We ran r²SCAN on MoSi2-type Hf<sub>2</sub>Cu (I4/mmm) and found that its formation energy is -0.15 eV/atom.
We ran r2SCAN+rVV10 on Hg<sub>3</sub>NbF<sub>6</sub> (P-31m) and found that its formation energy is -2.34 eV/atom.
We ran r²SCAN on TiSnO<sub>4</sub> (I4<sub>1</sub>md) and found that its formation energy is -2.55 eV/atom.
We ran r²SCAN on Sc<sub>2</sub>ZrAl<sub>2</sub>C<sub>3</sub>O<sub>2</sub> (R3m) and found that its formation energy is -1.69 eV/atom.